Calculated properties

1. triclinic CdGaAlSTe2Se (P1): DFT (PBEsol) K_0 35 GPa
2. hexagonal SrPdP (P-6m2): SevenNet-0 (machine-learned potential) K_0 73 GPa
3. trigonal GeSSe (P-3m1): rVV10 K_0 38 GPa
4. orthorhombic ordered W0.5Mo0.5Pt (Pmmm): optPBE-vdW K_0 277 GPa
5. cubic CrFe4Cu (F-43m): DFT (PBEsol) (remark: doubtful) K_0 175 GPa
6. hexagonal Zr3RhZn3Ge2 (P-62m): PET-MAD-S 1.6 (machine-learned potential) K_0 130 GPa
7. triclinic CsMgBeCl5 (P1): r2SCAN meta-GGA K_0 10 GPa
8. rhombohedral NaAlHf2O6 (R3): MACE-MPA-0+D3(BJ) (machine-learned potential) K_0 156 GPa